DFT results

Re₂ZnSr₄O₁₂ (R3̄m, No. 166) | r2SCAN | average net Bader charge per Sr atom 1.67 e | average net Bader charge per Zn atom 1.43 e | average net Bader charge per Re atom 3.09 e | average net Bader charge per O atom -1.19 e
Au₅Rh₂Ba₁₂ (C2/m, No. 12) | r2SCAN | volume 43.5 A^3/atom
C₉H₁₃NO₆ (P2₁, No. 4) | r2SCAN+rVV10 shifted to the HSE06 gap | static refractive index n(0) 1.56 | optical permittivity ε_opt 2.45 | index of refraction at 589 nm 1.58 | long-wavelength refractive-index anisotropy 0.032 | refractive-index anisotropy at 589 nm 0.034 | Abbe number Vd 72
Cs(NH3)NH2 (Pnma) | r2SCAN | slope of Eg versus pressure 272 meV/GPa | calculated band-gap deformation potential dE_g/d ln V -3.76 eV | calculated dE_g^dir/d ln V -3.78 eV | bulk modulus B 13.8 GPa